First-principles data

When Ca2Ge3Ni4Zn [P-4m2] is calculated with r2SCAN, the rigidity modulus is 34.1 GPa, the E is 92.3 GPa, the Poisson coefficient is 0.35, the calculated density is 6.17 g cm⁻³, the bulk modulus is 106 GPa and the universal anisotropy index (5G_V/GR + KV/KR − 6) is 1.1.